DFT results

Task: estimate the r2SCAN+rVV10 result for Li on Al's site in AlSb (F-43m).
Answer: nearest-neighbor Li-Sb distance (charge state -1) 2.59 Å and off-center distance of the Li dopant, charge state -1 0.10 Å